Computed values

Crystal; Symmetry; Functional; Remark; Magnetic moment [Bohr magnetons per atom]
MnFeNi₂; Pmmm; WC; -; 1.0
Ti₃CrFe₄S₈; P3̄m1; RPBE; doubtful; 0.8